Calculated properties

Compound & Space group & Case & observed & Theory & Result \\
\hline
CaMg$_{4}$Zn$_{2}$ intermetallic & Cmmm & - & - & DFT-r2SCAN & energy of formation -0.1 eV/atom \\
Magnéli phase Ti$_{8}$O$_{15}$ & - & - & formation enthalpy -7105 kJ/mol (298 K) & r²SCAN+U & energy of formation -3.3 eV/atom \\
ErMn$_{6}$Sn$_{6}$ intermetallic & P6/mmm & (10$\bar{1}$0) face & - & RPBE & surface energy 0.9 J/m2 \\
Pb$_{25}$Ti$_{7}$O$_{40}$ (lead titanium oxide) & P1 & treated as non-magnetic & - & r²SCANh & density 7.79 g/cm³ \\
Ba$_{4}$HfO$_{6}$ (barium hafnium oxide) & R$\bar{3}$c & Fe interstitial ($\mathrm{Fe_{i}}$) & - & DFT-r2SCAN & binding energy of one added Fe atom -2.95 eV; volume that one added Fe atom takes up 26.6 Å³; change of the cell's net moment with one Fe atom added 2 μB \\
Ni$_{2}$Ga$_{3}$ intermetallic & P$\bar{3}$m1 & - & - & DFT-r2SCAN & energy of formation -0.4 eV/atom \\
CaNd$_{5}$In$_{3}$ intermetallic & P$\bar{6}$2m & (10$\bar{1}$0) face & - & DFT-r2SCAN & work function 3.4 eV \\
orthorhombic perovskite lanthanum gallate(121) & - & - & - & band alignment (HSE06, as a correction to r²SCAN) & barrier for electrons from InP by HSE06 2.22 eV; barrier for holes from InP by HSE06 1.88 eV; limiting barrier from InP by HSE06 at the most stable face 1.88 eV \\
LuMgCrS$_{4}$ (lutetium magnesium chromium sulfide) & Imma & - & - & DFT-HSE06 & calculated band gap 2.4 eV \\
MgBeTe2 & I-42d & - & - & HSE06+D3 & calculated band gap 2.7 eV \\
Zn$_{3}$P$_{2}$S$_{8}$ & P$\bar{4}$n2 & - & - & DFT-r2SCAN & bulk modulus 41 GPa \\
Y$_{3}$Rh intermetallic & Pnma & treated as non-magnetic & - & DFT-r2SCAN & volume 27 Å³/atom \\
Sm$_{2}$Mn$_{12}$P$_{7}$ (samarium manganese phosphide) & P$\bar{6}$ & - & - & DFT-r2SCAN & density 6.44 g/cm³; energy above competing phases -7 meV/atom; states at Fermi level 0.51 per eV per atom \\
SrLaCuSe$_{3}$ (strontium lanthanum copper selenide) & Pnma & - & - & DFT-r2SCAN & bulk modulus 57 GPa \\
Pd$_{6}$CuTe (palladium copper telluride) & C2/m & - & - & DFT-r2SCAN & density 11.21 g/cm³; energy above competing phases 31 meV/atom; cohesive energy 4.00 eV/atom; states at Fermi level 0.42 per eV per atom \\
Zr$_{2}$IrAl$_{3}$ intermetallic & P6$_{3}$/mmc & - & - & DFT-r2SCAN & volume 17 Å³/atom \\